| crystal | space group | system | functional | remark | result | observed |
|---|---|---|---|---|---|---|
| ordered Ir3Te0.5S1.5 | R3 | - | PET-OMAD-S (machine-learned potential) | - | cell volume per atom 17 Å^3/atom | - |
| (11-20) Mg3N2 surface | R-3c | film thickness 10.8 Å | DFT-LDA | - | theoretical band gap Eg 0.7 eV | bulk Mg3N2 (anti-bixbyite, Ia-3): band gap 2.8 eV |
| MgPdTi | P4/nmm | - | AM05 | doubtful | density of electronic states g(E) within roughly 0.4 eV on either side of the Fermi level 0.566 states/eV per atom | - |
| (0 1 0) AgBa2In2 surface | C2/m | film thickness 5.2 Å | DFT (PBEsol) | - | specific surface energy 0.6 J/m2 | - |